Calculated properties

amorphous SiO$_2$ bearing 4.1 OH groups per square nanometer, C atom (in C4H10AlO; bonded to 3 H and C; one of 2 alike) of reacted AlMe2(OiPr) (split into C4H10AlO (on O) and CH3 (on Si)), coverage 0.69 per nm² by r2SCAN+rVV10 (remark: one small patch, and a learned potential made the glass; the surface is metastable, as it has a lower form; other products may be lower) => C–H bond length 1.09 angstrom, bond length d(C-C) 1.52 angstrom, vertical position with respect to the top non-H surface atom prior to adsorption 2.0 angstrom